Calculated properties

compound, symmetry, method, result, experimental value
ZrSnTe, "P4/nmm, No. 129", r²SCAN, density ρ 7.61 g/cm3; energy above the lowest-energy combination of other phases -31 meV per atom; E_coh 4.52 eV/atom; total density of states (TDOS) at EF 0.22 per eV per atom, "density 7.826 g/cm³ (tetragonal, calculated from X-ray cell)"
ordered Cu2Se0.375S0.625, "P1, No. 1", r²SCAN, density ρ 5.88 g/cm3; energy above the lowest-energy combination of other phases 47 meV per atom; E_coh 3.68 eV/atom, -
Sc2MgC, P3m1, r²SCAN, density ρ 2.70 g/cm3; energy above the lowest-energy combination of other phases 63 meV per atom; E_coh 4.73 eV/atom; total density of states (TDOS) at EF 0.40 per eV per atom, -
La2SnO, "P3_121, No. 152", r²SCAN, density ρ 5.67 g/cm3; energy above the lowest-energy combination of other phases 57 meV per atom; E_coh 5.52 eV/atom, -
GaSnF7, P21, r²SCAN+rVV10, density ρ 4.99 g/cm3; energy above the lowest-energy combination of other phases 24 meV per atom; E_coh 4.18 eV/atom, -
NaFe10Co12Bi2, P4/mmm, r²SCAN, density ρ 8.28 g/cm3; energy above the lowest-energy combination of other phases 76 meV per atom; E_coh 4.49 eV/atom; total density of states (TDOS) at EF 0.27 per eV per atom, -
ZnGaGeN3, "Cc, No. 9", r²SCAN+rVV10, density ρ 6.12 g/cm3; energy above the lowest-energy combination of other phases 10 meV per atom; E_coh 4.35 eV/atom, -
Tb19As7Se18, Cm, r²SCAN+rVV10, density ρ 6.82 g/cm3; energy above the lowest-energy combination of other phases 28 meV per atom, -
Sc6Se5S, "C2/m, No. 12", r²SCAN, density ρ 4.80 g/cm3; energy above the lowest-energy combination of other phases 14 meV per atom; E_coh 5.20 eV/atom; total density of states (TDOS) at EF 0.12 per eV per atom, -
Ag2Nb3O7F3, "P2_1, No. 4", r²SCAN+rVV10, density ρ 5.95 g/cm3; E_coh 5.78 eV/atom, -
M-type GdTaO4, "C2/c, No. 15", r²SCAN, density ρ 8.81 g/cm3; energy above the lowest-energy combination of other phases -58 meV per atom; E_coh 7.40 eV/atom, -
Cu4Be, I4/mmm, r²SCAN, density ρ 8.15 g/cm3; energy above the lowest-energy combination of other phases 12 meV per atom; total density of states (TDOS) at EF 0.28 per eV per atom, -
ScCu14Al, "P4/mmm, No. 123", r²SCAN, density ρ 8.18 g/cm3; energy above the lowest-energy combination of other phases 59 meV per atom; E_coh 3.94 eV/atom; total density of states (TDOS) at EF 0.30 per eV per atom, -
Sm2RuGe, "Amm2, No. 38", r²SCAN, density ρ 8.47 g/cm3; energy above the lowest-energy combination of other phases 50 meV per atom; total density of states (TDOS) at EF 0.39 per eV per atom, -
Na10TaGaP6, Cm, r²SCAN, density ρ 2.65 g/cm3; energy above the lowest-energy combination of other phases 52 meV per atom; E_coh 2.88 eV/atom, -
HfSnO4, "P2/c, No. 13", r²SCAN+rVV10, density ρ 8.34 g/cm3; energy above the lowest-energy combination of other phases 33 meV per atom; E_coh 6.47 eV/atom, -